Formula	Symmetry	System	Theory	Remark	Result
anatase TiO2	I41/amd	N_O–Y_Ti center	r2SCAN meta-GGA	N_O–Y_Ti(+4) has rearranged away from the named sites; N_O–Y_Ti(+4) may not be converged; the host may rearrange around N_O–Y_Ti(+4)	transition level above valence band (+4/+1) 1.26 eV
ordered GaAs0.75P0.25	P-43m	As_i defect	r2SCAN with HSE06 band edges	-	transition level above valence band (0/-1) 1.00 eV; transition level below conduction band (0/-1) 0.67 eV